DFT results

| crystal | space group | case | functional | nearest Cl–Cu separation [Å] | off-center displacement of Cl [Å] |
|---|---|---|---|---|---|
| cubic Cu | Fm-3m | substitutional Al-Cl pair (both on Cu sites), 108-site supercell, 5.10 Å apart, on lattice sites 5.05 Å apart, sharing 1 host neighbour | r²SCAN | 2.60 | 0.01 |